compound & space group & system & method & remark & result \\
\hline
K2SrCd2O4 & C2/m, #12 & neutral Sr antisite on the Cd site (SrCd), 27-atom cell, from the pure elements & HSE06 hybrid DFT & - & E_f -2.3 eV \\
Zr3Ti4NiSi8 & Pm, #6 & neutral Zr vacancy (VZr) (site 2 of 3), 32-atom cell & optB88-vdW & - & density of states within about 0.4 eV of the Fermi energy 0.526 states/eV per atom \\
Mn5Al8 & R3m, #160 & Cu-on-Al substitution (CuAl) (next to 8 Al and 4 Mn), 1 in 16 & r2SCAN meta-GGA & doubtful & density of states within about 0.4 eV of the Fermi energy 0.507 states/eV per atom; spin polarization near E_F -36.32 %; highest spin magnetic moment among all atomic sites 3.782 μ_B \\
TiMnFeAl(110) slab & F-43m, #216 & 8.2 Å film & DFT (PBEsol) & doubtful & surface formation energy 2.5 J m⁻² \\
CsRbBi2O5 & P1, #1 & - & DFT (PBEsol) & - & E_f -1.3 eV/atom \\
MgTiCu4 & P4/mmm, #123 & neutral Ti antisite on the Mg site (TiMg), 24-atom cell & r2SCAN meta-GGA & doubtful & total magnetization of the cell 2.546 μ_B \\
TaNb2Al & P4/mmm, #123 & Zr-on-Ta substitution (ZrTa), 1 in 8 & r2SCAN+rVV10 & - & ΔE_sub 0.4 eV \\
CoPt2Ni3 & P-3m1 & (10-10) surface, 9.1 Å film & r2SCAN+rVV10 & - & magnetic moment per atom 0.9 Bohr magnetons per atom \\
Y6As3TeS2 & C2/m, #12 & neutral As vacancy (VAs) (site 2 of 2), 36-atom cell & HSE06 hybrid DFT & - & density of states within about 0.4 eV of the Fermi energy 0.319 states/eV per atom \\
In3AlGa2As3Sb3 & P31m & - & LAK & - & mean atomic volume 30 Å³ per atom \\
ZrTi5C6 & C2/m, #12 & - & rev-vdW-DF2 & - & density of states within about 0.4 eV of the Fermi energy 0.166 states/eV per atom \\
Sc5Si3 & P63/mcm, #193 & W-on-Sc substitution (WSc) (15-fold site), 1 in 30 & DFT (PBEsol) & - & ΔE_sub 1.6 eV \\
ordered Ga0.25Al0.75As & R3m, #160 & Sn-on-Al substitution (SnAl) (site 4 of 6), 1 in 18 & DFT (PBEsol) & doubtful & total magnetization of the cell 0.331 μ_B; highest spin magnetic moment among all atomic sites 0.050 μ_B \\
Bi2OSF2 & Pmc21 & (110) surface, 10.3 Å film & vdW-DF3-opt2 & - & ionisation energy 6.8 eV \\
TiZr4In & P2/m, #10 & - & r2SCAN meta-GGA & - & compression modulus 98 GPa \\
delafossite copper aluminum oxide & R-3m, #166 & Re-on-Cu substitution (ReCu), 1 in 16 & r2SCAN+rVV10 & - & ΔE_sub 3.5 eV \\
Hf3ZrIn3 & P63/m, #176 & neutral interstitial Zr (Zr_i), 28-atom cell & HSE06 hybrid DFT & - & density of states within about 0.4 eV of the Fermi energy 0.514 states/eV per atom \\
Mg2VO4 & Fd-3m & Pd substituting for V, 1 in 4 & DFT (PBEsol) & - & lattice parameter along the a axis 8.422 Å; average distance from the dopant site to its 4 nearest neighbors 2.080 Å; relative change in volume per atom 3.425 % \\
SrPtCuGa2 & P4/nmm & Zn substituting for Ga (5-fold site), 12.5% Zn & r2SCAN meta-GGA & - & lattice parameter along the a axis 4.404 Å; cell length c 9.976 Å; average distance from the dopant site to its 5 nearest neighbors 2.508 Å; relative change in volume per atom -0.012 % \\
Bi5SbS3Te6 & - & neutral S vacancy (VS) (site 1 of 3) in a sheet, 30-atom cell & HSE03 & doubtful: the cells may differ in a second way, such as a distortion that only some of them made, so their differences needn't come from the stated change & calculated max. energy gap near E_F 0.987 eV; calculated electronic gap between occupied and empty levels 0.987 eV \\
Sc2Co3In & P63/mmc & - & r2SCAN meta-GGA & doubtful & magnetic moment per atom 0.6 Bohr magnetons per atom \\
Tl2S2Te & Cmc21 & (110) surface, 11.9 Å film & HSE06 hybrid DFT & - & calculated energy band gap 1.8 eV \\
MgSc3N & Pm-3m, #221 & neutral Mg vacancy (VMg), 35-atom cell & HSE06 hybrid DFT & - & density of states within about 0.4 eV of the Fermi energy 0.555 states/eV per atom \\
WTiMo2Se8 & Imm2, #44 & neutral Mo antisite on the Se site (MoSe) (site 4 of 4), 24-atom cell & r2SCAN+rVV10 & - & mean outward displacement of first-shell atoms from the defect site -0.190 Å; maximum host-atom displacement 0.264 Å \\
CoNi & P-6m2, #187 & - & DFT-LDA & doubtful: it includes the strain energy of another functional's geometry & E_f 0.0 eV/atom \\
D022 Al₃Nb & I4/mmm & Bi on the Al site (site 1 of 2), site fraction 1/27 & DFT-LDA & - & density of states within about 0.4 eV of the Fermi energy 0.261 states/eV per atom \\
VPt4(110) slab & I4/m, #87 & 13.0 Å film & WC & - & WF 5.0 eV \\
Al2BP2As & I-4m2 & (100) surface, 9.1 Å film & PET-MAD-S 1.6+D3(BJ) (machine-learned potential) & - & surface formation energy 1.0 J m⁻² \\
gallium tantalate (GaTaO4) & C2/m, #12 & (100) surface, 12.0 Å film & mTASK & - & electron affinity χ 0.9 eV \\
Y2SSeH2(11-20) slab & P-3m1, #164 & 3.8 Å film & HSE06 hybrid DFT & - & ionisation energy 6.3 eV \\
β-RbCrCl3 & - & - & DFT (PBEsol) & not the ground state & mean atomic volume 26 Å³ per atom \\
ordered Ga0.4Al0.6P(100) slab & C2, #5 & 8.6 Å film & HSE06 hybrid DFT & - & calculated energy band gap 1.2 eV \\